Calculations on the (100) surface of CdS2O3·2H2O [P21/c] with r2SCAN+rVV10 yield a γ_surf of 0.26 J/m^2. With a learned potential, quasi-harmonic to first order, on a structure that the potential relaxed and DFT didn't, we obtain for Fe13Ge2 [C2/m] an αL (directional avg., 300 K, ML potential) of 11.2 10⁻⁶/K, a mean linear thermal expansion coefficient from 300 to 1000 K predicted by a machine-learning potential of 11.9 10⁻⁶/K, a MLIP-predicted mode-averaged Gruneisen parameter at T = 300 K of 1.75 and an αV KT (300 K, ML potential) of 5.59 MPa/K. With the relaxation of a second structure type (r2SCAN), we obtain for half-Heusler LiAlSi a calculated Kohn–Sham gap of the ZrBeSi-type phase of 0.00 eV. With OFR2, we obtain for FeBe3 [Pm-3m] a V/N of 8.4 Å^3/atom. With HSE06, we obtain for HgPt3O6 [Cmmm] a calculated direct gap Eg^dir of 1.14 eV. With r2SCAN, we obtain for SrRh4Si3 [P4/mmm] an enthalpy of formation of -0.91 eV/atom. Calculations on chromium(III) tantalate [I4_1md] with r2SCAN yield a calculated density of 7.57 g/cc, a decomposition energy (negative if stable) of -17 meV atom⁻¹ and a cohesive energy of 6.64 eV/atom. Calculations on the (102) surface of Mn2FeGa3 [P4/mmm] with r2SCAN yield a γ_surf of 1.24 J/m^2. Calculations on TeBr [C2/m] with optB86b-vdW yield an enthalpy of formation of -0.22 eV/atom. With r2SCAN, we obtain for Fe13Zn3 [Pm-3m] a calculated density of 7.98 g/cc, a decomposition energy (negative if stable) of 30 meV atom⁻¹, a cohesive energy of 4.04 eV/atom and an electronic DOS g(EF) of 0.42 per eV per atom. Calculations on Mn5Co2 [C2/m] with r2SCAN yield a calculated density of 7.33 g/cc, a decomposition energy (negative if stable) of 108 meV atom⁻¹, a cohesive energy of 3.74 eV/atom and an electronic DOS g(EF) of 0.55 per eV per atom. Calculations on the (1 1 0) facet of LiBH3 [C2/m] with r2SCAN+rVV10 yield a γ_surf of 0.25 J/m^2. With r2SCAN, we obtain for Mn2CoRhAs2 [Pm] a bulk modulus B of 120 GPa. Calculations on half-Heusler HfNiSn [F-43m] with r2SCAN yield a calculated density of 10.57 g/cc, a decomposition energy (negative if stable) of -197 meV atom⁻¹ and a cohesive energy of 5.45 eV/atom. In experiments on HfNiSn (F-43m), the density is 10.5 g/cm³ (AgAsMg type, powder, X-ray density). With r2SCAN, we obtain for antiperovskite Fe3PdN an enthalpy of formation of -0.15 eV/atom. Calculations on Gd5Y3O12 [I2_12_12_1] with r2SCAN (remark: the magnetic order is undecided) yield a net magnetic moment μ of 0.35 μB per atom. Calculations on OsPS [P2_1/c] with DD-r2SCANH with spin-orbit coupling yield a calculated bandgap energy of 1.32 eV. With r2SCAN+rVV10, we obtain for the (1-11) surface of P4O7Se [P-1] a γ_surf of 0.14 J/m^2. With r2SCAN, we obtain for the (110) surface of HfTi3As2 [I4mm] a workfunction of 3.78 eV. Calculations on AlSb [F-43m] with r2SCAN+rVV10 yield a calculated bandgap energy of 1.44 eV. In experiments on it, the band gap is 1.62 eV (cubic, 298 K). Calculations on the (2 1 0) facet of B2 FeCo [Pm-3m] with r2SCAN yield a workfunction of 4.33 eV. Calculations on aragonite-type strontium carbonate with r2SCAN yield an enthalpy of formation of -2.46 eV/atom. Experimentally, SrCO3 (Pnma) has a formation enthalpy of -1218 kJ/mol (strontianite, 298 K). With r2SCAN, we obtain for Mg3Ru2 [P4_132] a bulk modulus B of 116 GPa. With r2SCAN, we obtain for YCuAl [P-62m] a V/N of 19.0 Å^3/atom.